Calculations on Sb_Ni (site 1 of 2) in caesium nickel fluoride (No. 160) (1 in 6) with DD-r²SCANH (remark: doubtful: the moment doesn't fit the electron count, so bands are partly filled on this k-mesh) yield a calculated largest gap near EF of 4.965 eV, a calculated occupied-unoccupied gap of 0.000 eV, a net magnetic moment of the simulation cell (spin only) of 2 Bohr magnetons and a largest local spin magnetic moment μ_spin of 1.830 Bohr magnetons.
With HSE06 hybrid DFT, we obtain for the (010) surface of Zn2SnAs3 (Cc) (12.2 Å film) a work function φ of 5.45 eV.
With LDA+U, we obtain for In substituting for Ni in O1-NiO2 (P-3m1) (1 in 9) a net magnetic moment of the simulation cell (spin only) of 1.001 Bohr magnetons and a largest local spin magnetic moment μ_spin of 0.158 Bohr magnetons.
Calculations on Rh4Ag5 (I4/mmm) with GGA-PBEsol yield a volume of 15.1 Å^3/atom.
Calculations on Au_Sc^{0} in Al2Au4MgSc (No. 166) (32-atom cell) with r2SCAN meta-GGA yield a density of states N(E) averaged over approximately EF ± 0.4 eV of 0.312 states/eV per atom.
With HSE06 hybrid DFT, we obtain for Ag2CaF8Zn (No. 12) a calculated energy band gap of 0.00 eV.
With r2SCAN meta-GGA, we obtain for Cr2LaP2 (No. 139) (remark: doubtful) a minimum optical phonon frequency ω_min at the Γ point (imaginary modes negative) of 106.8 cm^-1.
Calculations on a Hg4MgSeTe4(100) slab (No. 44) (9.1 Å film) with r2SCAN meta-GGA yield an E_vac − E_VBM of 5.23 eV.